First-principles data

Mn at the Σ13 (431)[-111] symmetric tilt grain boundary in fcc Cu (substituting for Cu, 3.07 solute atoms per nm²) was studied in PBEsol + Landauer transport (remark: the same calculation in r2SCAN missed its lab check on pure metals' clean boundaries; the functionals differ widely on the added resistance; what a magnetic solute adds depends strongly on the functional; may not be converged), where its specific resistance added to the clean boundary's equals 0.083 fΩ m², its specific resistance equals 0.224 fΩ m², its mean electron reflection probability equals 20.6 % and its Landauer conductance per area equals 0.9196 ×10¹⁵ S/m².
Within ωB97M-V//ωB97X-D3(BJ), the gas-phase ion-pair formation e⁻ + acac → CH3C(O)CHCO⁻ + CH3⁺ + e⁻ (parent molecule: the neutral radical of the acetylacetonato ligand) (remark: not checked against measurements) is found to have a thermochemical threshold energy at 0 K of 10.28 eV.
Within r2SCAN-D4//ωB97X-D3(BJ), the gas-phase dissociative electron attachment e⁻ + Mg(tBu)Cl → MgCl⁻ + tBu (remark: not checked against measurements) is found to have a thermochemical threshold energy at 0 K of 0.29 eV.
Within r2SCAN+rVV10, one H2O molecule in amorphous H<sub>12</sub>Si<sub>108</sub> (a-Si:H, 10 at.% H) (static geometry at the minimum-energy site of one simulation cell, centre 2.81 Å from the closest atom of the guest-free glass, closest contact H···Si = 2.52 Å) (remark: a learned potential made the glass; for the intact gas, which may also react with the glass) is found to have a Bader charge of the molecule of -0.07 e, a longest bond length in the molecule of 0.975 Å, a largest displacement of an atom of the glass of 0.11 Å and a strain energy of the glass of 0.04 eV.
A Co atom (bonded to N and 3 C) of gaseous tricarbonyl(nitrosyl)cobalt (Co(CO)3(NO)) (molecule in vacuo) was studied in r2SCAN+rVV10, where its bond length Co-N equals 1.64 Å and its bond length Co-C equals 1.78 Å.
Within rev-vdW-DF2, the AlH adsorbate on Co(0001) is found to have a shortest bond from adsorbate Al to surface Co of 2.42 Å and a Al-H bond length within the adsorbate of 1.59 Å.
the gas-phase dissociative electron attachment e⁻ + MgCpBr → MgCp⁻ + Br was studied in PBE0-D3(BJ)//ωB97X-D3(BJ) (remark: not checked against measurements), where its thermochemical threshold energy at 0 K equals 3.29 eV.
polar orthorhombic (Pca21) ZrO2 with N on 3.12% of the anion sites and compensating vacancies on 1.56% of the O sites ((111) film at +2% biaxial strain, Zr32O61N2 cell) was studied in HSE06 on r2SCAN+rVV10 geometries (remark: not checked against measurements), where its calculated band gap (counting any defect levels) equals 4.58 eV.